Simulation summary

We ran r2SCAN + spin-orbit coupling on conduction electrons in krieselite (Al2GeO4F2) and found that its Seebeck coefficient at 600 K and a carrier concentration of 1e+18 cm⁻³ is -482 uV/K, its Seebeck coefficient at 600 K and a carrier concentration of 1e+19 cm⁻³ is -287 uV/K and its Seebeck coefficient at 600 K and a carrier concentration of 1e+20 cm⁻³ is -116 uV/K.
We ran HSE06 + spin-orbit coupling on holes in Fe3Al2Si3 [P-1] and found that its Seebeck coefficient at 600 K and a carrier concentration of 1e+18 cm⁻³ is 591 uV/K, its Seebeck coefficient at 600 K and a carrier concentration of 1e+19 cm⁻³ is 394 uV/K, its Seebeck coefficient at 600 K and a carrier concentration of 1e+20 cm⁻³ is 205 uV/K and its Seebeck coefficient at 600 K and a carrier concentration of 1e+21 cm⁻³ is 66 uV/K.
We ran HSE06 + spin-orbit coupling on free holes in Bi3AsSe3 [P21/m] and found that its Seebeck coefficient at 600 K and a carrier concentration of 1e+18 cm⁻³ is -17 uV/K, its Seebeck coefficient at 600 K and a carrier concentration of 1e+19 cm⁻³ is 84 uV/K, its Seebeck coefficient at 600 K and a carrier concentration of 1e+20 cm⁻³ is 144 uV/K and its Seebeck coefficient at 600 K and a carrier concentration of 1e+21 cm⁻³ is 74 uV/K.
When electrons in rock-salt TiC [Fm-3m] is calculated with HSE06 + spin-orbit coupling, the Seebeck coefficient at 600 K and a carrier concentration of 1e+18 cm⁻³ is -6 uV/K, the Seebeck coefficient at 600 K and a carrier concentration of 1e+19 cm⁻³ is -6 uV/K, the Seebeck coefficient at 600 K and a carrier concentration of 1e+20 cm⁻³ is -6 uV/K and the Seebeck coefficient at 600 K and a carrier concentration of 1e+21 cm⁻³ is -6 uV/K.
When free holes in cadmium zinc sulfide CdZnS2 [Pna21] is calculated with HSE06 + spin-orbit coupling, the Seebeck coefficient at 600 K and a carrier concentration of 1e+18 cm⁻³ is 667 uV/K, the Seebeck coefficient at 600 K and a carrier concentration of 1e+19 cm⁻³ is 470 uV/K, the Seebeck coefficient at 600 K and a carrier concentration of 1e+20 cm⁻³ is 278 uV/K and the Seebeck coefficient at 600 K and a carrier concentration of 1e+21 cm⁻³ is 117 uV/K.
We ran HSE06 + spin-orbit coupling on holes in Ag4CdGe2S7 [Cc] and found that its Seebeck coefficient at 600 K and a carrier concentration of 1e+18 cm⁻³ is 683 uV/K, its Seebeck coefficient at 600 K and a carrier concentration of 1e+19 cm⁻³ is 485 uV/K, its Seebeck coefficient at 600 K and a carrier concentration of 1e+20 cm⁻³ is 289 uV/K and its Seebeck coefficient at 600 K and a carrier concentration of 1e+21 cm⁻³ is 105 uV/K.
When conduction electrons in calcium titanium oxide Ca2Ti3O8 [C2/m] is calculated with HSE06 + spin-orbit coupling, the Seebeck coefficient at 600 K and a carrier concentration of 1e+18 cm⁻³ is -740 uV/K, the Seebeck coefficient at 600 K and a carrier concentration of 1e+19 cm⁻³ is -542 uV/K, the Seebeck coefficient at 600 K and a carrier concentration of 1e+20 cm⁻³ is -347 uV/K and the Seebeck coefficient at 600 K and a carrier concentration of 1e+21 cm⁻³ is -167 uV/K.
We ran r2SCAN + spin-orbit coupling on conduction electrons in strontium calcium sulfide SrCa3S4 [Cmmm] and found that its Seebeck coefficient at 600 K and a carrier concentration of 1e+18 cm⁻³ is -593 uV/K, its Seebeck coefficient at 600 K and a carrier concentration of 1e+19 cm⁻³ is -396 uV/K, its Seebeck coefficient at 600 K and a carrier concentration of 1e+20 cm⁻³ is -206 uV/K and its Seebeck coefficient at 600 K and a carrier concentration of 1e+21 cm⁻³ is -65 uV/K.
When conduction electrons in BiSrS2F [P4/nmm] is calculated with r2SCAN + spin-orbit coupling (remark: The undoped crystal's own electrons and holes change the coefficient by 10 μV/K or more up to 10¹⁸ per cm³ at 600 K and up to 10¹⁹ at 900 K, and the second set's often at heavier doping and lower temperature too. Those values hang on the gap, and on giving electrons and holes the same relaxation time. r2SCAN usually makes a gap too narrow. HSE06 gives these bands a gap of 0.70 eV), the Seebeck coefficient at 600 K and a carrier concentration of 1e+18 cm⁻³ is -362 uV/K, the Seebeck coefficient at 600 K and a carrier concentration of 1e+19 cm⁻³ is -335 uV/K, the Seebeck coefficient at 600 K and a carrier concentration of 1e+20 cm⁻³ is -145 uV/K and the Seebeck coefficient at 600 K and a carrier concentration of 1e+21 cm⁻³ is -39 uV/K.
When free holes in magnesium zinc nitride Mg2ZnN2 [I4/mmm] is calculated with HSE06 + spin-orbit coupling, the Seebeck coefficient at 600 K and a carrier concentration of 1e+18 cm⁻³ is 760 uV/K, the Seebeck coefficient at 600 K and a carrier concentration of 1e+19 cm⁻³ is 562 uV/K, the Seebeck coefficient at 600 K and a carrier concentration of 1e+20 cm⁻³ is 364 uV/K and the Seebeck coefficient at 600 K and a carrier concentration of 1e+21 cm⁻³ is 174 uV/K.
We ran r2SCAN + spin-orbit coupling on free holes in potassium zinc fluoride K2ZnF4 [I4/mmm] and found that its Seebeck coefficient at 600 K and a carrier concentration of 1e+18 cm⁻³ is 683 uV/K, its Seebeck coefficient at 600 K and a carrier concentration of 1e+19 cm⁻³ is 485 uV/K, its Seebeck coefficient at 600 K and a carrier concentration of 1e+20 cm⁻³ is 291 uV/K and its Seebeck coefficient at 600 K and a carrier concentration of 1e+21 cm⁻³ is 141 uV/K.
We ran r2SCAN + spin-orbit coupling on electrons in Y2MgGe2 [P4/mbm] (remark: The undoped crystal's own electrons and holes change the coefficient by 10 μV/K or more up to 10²¹ per cm³ at 300 K, up to 10²¹ at 600 K and up to 10²¹ at 900 K, and the second set's often at heavier doping and lower temperature too. Those values, of which some even have their sign reversed, hang on the overlap, and on giving electrons and holes the same relaxation time. r2SCAN can close a real gap. HSE06 gives these bands no gap) and found that its Seebeck coefficient at 600 K and a carrier concentration of 1e+18 cm⁻³ is 4 uV/K, its Seebeck coefficient at 600 K and a carrier concentration of 1e+19 cm⁻³ is 4 uV/K, its Seebeck coefficient at 600 K and a carrier concentration of 1e+20 cm⁻³ is 5 uV/K and its Seebeck coefficient at 600 K and a carrier concentration of 1e+21 cm⁻³ is 6 uV/K.
We ran r2SCAN + spin-orbit coupling on conduction electrons in Sr2SeS [R-3m] and found that its Seebeck coefficient at 600 K and a carrier concentration of 1e+18 cm⁻³ is -584 uV/K, its Seebeck coefficient at 600 K and a carrier concentration of 1e+19 cm⁻³ is -387 uV/K, its Seebeck coefficient at 600 K and a carrier concentration of 1e+20 cm⁻³ is -198 uV/K and its Seebeck coefficient at 600 K and a carrier concentration of 1e+21 cm⁻³ is -61 uV/K.
We ran HSE06 + spin-orbit coupling on free holes in C14H16N14Zn [C2/m] (remark: The holes are so heavy that they may hop rather than move in bands, which the calculation assumes) and found that its Seebeck coefficient at 600 K and a carrier concentration of 1e+18 cm⁻³ is 763 uV/K, its Seebeck coefficient at 600 K and a carrier concentration of 1e+19 cm⁻³ is 565 uV/K, its Seebeck coefficient at 600 K and a carrier concentration of 1e+20 cm⁻³ is 366 uV/K and its Seebeck coefficient at 600 K and a carrier concentration of 1e+21 cm⁻³ is 162 uV/K.
When conduction electrons in CdHgOSe [Pca21] is calculated with r2SCAN + spin-orbit coupling (remark: The undoped crystal's own electrons and holes change the coefficient by 10 μV/K or more up to 10¹⁸ per cm³ at 300 K, up to 10¹⁹ at 600 K and up to 10¹⁹ at 900 K, and the second set's often at heavier doping and lower temperature too. Those values hang on the overlap, and on giving electrons and holes the same relaxation time. r2SCAN can close a real gap. HSE06 gives these bands a gap of 0.16 eV), the Seebeck coefficient at 600 K and a carrier concentration of 1e+18 cm⁻³ is -50 uV/K, the Seebeck coefficient at 600 K and a carrier concentration of 1e+19 cm⁻³ is -55 uV/K and the Seebeck coefficient at 600 K and a carrier concentration of 1e+20 cm⁻³ is -40 uV/K.
We ran HSE06 + spin-orbit coupling on free holes in indium aluminum nitride InAl2N3 [Cc] and found that its Seebeck coefficient at 600 K and a carrier concentration of 1e+18 cm⁻³ is 746 uV/K, its Seebeck coefficient at 600 K and a carrier concentration of 1e+19 cm⁻³ is 548 uV/K, its Seebeck coefficient at 600 K and a carrier concentration of 1e+20 cm⁻³ is 351 uV/K and its Seebeck coefficient at 600 K and a carrier concentration of 1e+21 cm⁻³ is 166 uV/K.